Simulation summary

At the r²SCAN+rVV10 level, the etch step (*O)3SiH + HCl(g) → (*O)2SiHCl + *OH (HCl breaking the Si-O back bond) on OH-terminated SiO2(101) (α-cristobalite, single silanols, 4.9 OH nm⁻²) (1.63 nm² cell) (remark: so low a frequency is only rough) shows a transition-state imaginary frequency ν‡ (lower limit) of 81 cm^-1.